First-principles data

At the DFT (r2SCAN) level, V8O (P42/mnm) shows a mass density of 6.31 g cm⁻³, a ΔE vs. competing phases of -31 meV atom⁻¹, a crystal binding energy relative to isolated atoms of 5.01 eV per atom and a density of states at the Fermi energy of 0.81 per eV per atom.
According to DFT (r2SCAN), AuNa2KH5 (I4/mcm) has a net magnetization of 0.00 μ_B/atom.
At the r²SCAN+rVV10 level, GaCl (Pnma) shows an average volume per atom of 23.7 Å³/atom.
At the DFT (r2SCAN) level, Cd2NiOsO6 (P21/c) shows an average volume per atom of 11.1 Å³/atom.